First-principles data

β-silicon nitride, point defect Ta_i, M_tot = 0 μ_B at q = -1, M_tot = 1 μ_B at q = -2, metastable state at q = -1; r2SCAN + one-dimensional multiphonon theory with HSE06 coupling (remark: one charge is never the lowest (negative U); a lower electronic state was found; the same atoms are lower as another defect; other routes probably dominate; depends on where the coupling is taken; such values missed their lab check badly, and real capture can be far faster); direct nonradiative multiphonon electron capture cross section at T = 300 K, initial charge state -1: 3.4e-21 cm²
polar orthorhombic hafnia (space group Pca21, orthorhombic), point defect C_O, O site, CN = 4 (Hf), d_avg = 2.18 Å, M = 1 μB (q = +3), 0 μB (q = +2); HSE06 + one-dimensional multiphonon theory (remark: it has rearranged away from the named sites; such values missed their lab check badly, and real capture can be far faster); hole capture cross section by direct multiphonon emission at 300 K for the defect in charge state +2: 1.6e-24 cm²; hole capture cross section by direct multiphonon emission at 450 K for the defect in charge state +2: 8.6e-23 cm²; nonradiative hole capture coefficient at 300 K, direct multiphonon emission, for a centre initially in charge state +2: 9.8e-18 cm³/s
wurtzite GaN (space group P63mc), Li on Ga's site next to Zn on Ga's site, net spin 1 μB at charge 0 and 2 μB at charge -1, in a metastable form at charge -1; HSE06 + one-dimensional multiphonon theory (remark: such values missed their lab check badly, and real capture can be far faster); direct nonradiative multiphonon electron capture cross section at T = 300 K, initial charge state 0: 2.1e-15 cm²; direct nonradiative multiphonon electron capture cross section at T = 150 K, initial charge state 0: 4.2e-16 cm²; direct nonradiative multiphonon electron capture cross section at T = 450 K, initial charge state 0: 4.1e-15 cm²; electron capture coefficient Cn at 300 K by direct multiphonon capture, initial charge state 0: 5.6e-08 cm³/s; thermal activation energy of σn near 300 K, electron capture at q = 0: 0.05 eV
α-aluminum oxide, point defect W_Al, spin magnetic moments of 2 and 3 μB in charge states +1 and 0, respectively; r2SCAN + one-dimensional multiphonon theory with HSE06 coupling (remark: a lower state was found; other routes probably dominate; such values missed their lab check badly, and real capture can be far faster); hole capture cross section by direct multiphonon emission at 300 K for the defect in charge state 0: 7.8e-24 cm²
zinc-blende gallium(III) arsenide, Vac_As–Zn_Ga center, M_tot = 0 μ_B at q = 0, M_tot = 1 μ_B at q = -1, metastable state at q = 0; DD-r2SCAN + one-dimensional multiphonon theory with HSE06 coupling (remark: one charge is never the lowest (negative U); such values missed their lab check badly, and real capture can be far faster); direct nonradiative multiphonon electron capture cross section at T = 300 K, initial charge state 0: 1.4e-15 cm²